{"formula": "pristine Co(0001) surface", "case": "reaction TiCl3* → TiCl2* + Cl* (further dissociation; following TiCl4 → TiCl3* + Cl*; the grafted Ti is bonded to seven Co of the surface), surface supercell of 0.84 nm²", "xc": "r2SCAN+rVV10", "remark": "not checked against measurements", "energy of the products relative to the reactants [eV]": 0.35, "reaction energy to the product at the most stable site found [eV]": 0.15}
{"formula": "the reaction Zr(CH3O)* + H* → Zr* + CH3OH* on Al-terminated D023-ZrAl3(110)", "xc": "optB88-vdW//rev-vdW-DF2", "remark": "this method puts whole depositions too far uphill", "reaction energy for separately adsorbed reactants and products [eV]": 1.85}
{"formula": "conversion of surface-bound Zn(C2H5)2 and WCl5 into surface-bound Zn(C2H5)2Cl and WCl4 on W(110)", "xc": "optB88-vdW//rev-vdW-DF2", "remark": "this method puts whole depositions too far uphill; a bond is so stretched that an adsorbate may be little more than its pieces", "reaction energy for separately adsorbed reactants and products [eV]": 0.72}
{"formula": "dissociation of adsorbed SiHI into adsorbed SiH and I on the Co/Si-terminated CoSi2(110) surface", "xc": "RPBE//rev-vdW-DF2", "remark": "not checked against measurements", "reaction energy for separately adsorbed reactants and products [eV]": -0.73}